Simulation summary

With HSE06, we obtain for beta1-Mg$_3$In (r2SCAN lattice parameters and atomic positions) a ballistic conductance per area (across the (0001) plane) of 0.587 ×10¹⁵ S/m², a ballistic conductance per area (across the (10-10) plane) of 0.572 ×10¹⁵ S/m², a ballistic conductance per area (across the (11-20) plane) of 0.575 ×10¹⁵ S/m² and a ballistic conductance per area (across the (10-11) plane) of 0.577 ×10¹⁵ S/m². With RPBE, we obtain for substitutional Cl on Cu sites at the (101)[010] symmetric tilt grain boundary of θ-phase CuAl$_2$ (one solute per 0.92 nm² of boundary area) (remark: not checked against measurements; a lower structure of the clean boundary exists; the solute relaxes over 1 Å off that site) a segregation energy from a substitutional site in bulk CuAl2 (negative if bound) (most stable site) of -1.05 eV.